Calculated properties

r²SCAN run on MnCoAl2 [No. 123] (remark: the magnetic order is undecided) finished: net spin moment = 0.64 μ_B/atom
r2SCAN+U run on Mg8VO9 [P-3m1] finished: net spin moment = 0.00 μ_B/atom
r²SCAN run on Y5B [No. 87] finished: net spin moment = 0.00 μ_B/atom
r2SCAN+rVV10 run on ZnNi3S4 [No. 31] finished: net spin moment = 0.00 μ_B/atom
r²SCAN run on LaMgTiN3 [No. 9] finished: net spin moment = 0.00 μ_B/atom
r2SCAN+U+rVV10 run on Fe2HfSe4 [No. 12] finished: net spin moment = 0.00 μ_B/atom
r2SCAN+rVV10 run on AlCrO4F [R3m] finished: net spin moment = 0.00 μ_B/atom
r²SCAN run on Hf2Si [No. 70] finished: net spin moment = 0.00 μ_B/atom
r2SCAN+U+rVV10 run on CrSnF7 [No. 13] finished: net spin moment = 0.00 μ_B/atom
r²SCAN run on In3C [No. 11] finished: net spin moment = 0.00 μ_B/atom
r²SCAN run on Pa3N4 [I-43d] (remark: the magnetic order is undecided) finished: net spin moment = 0.00 μ_B/atom
r2SCAN+rVV10 run on BiTi2O6 [C2/m] finished: net spin moment = 0.00 μ_B/atom